Pd3SnO8 (P21/c) by AMSET without the carriers' screening of phonons (r2SCAN's bands fitted to HSE06's, with spin-orbit coupling) -> ratio of POP to total scattering rate for electrons in the pristine crystal at T = 900 K 72 %, thermoelectric power factor (PF) anisotropy ratio, best/worst axis, with electron doping optimised for the best axis (AMSET, T = 900 K) 101.9, (S²σ)_max along the best-performing axis (n-type, T = 900 K, AMSET) 37.1 μW/(cm K²), electrical conductivity at an electron concentration of 10¹⁹ cm⁻³ and 900 K (AMSET) 9 S/cm, electron mobility at n = 10¹⁹ cm⁻³ and 900 K (AMSET) 6 cm² V⁻¹ s⁻¹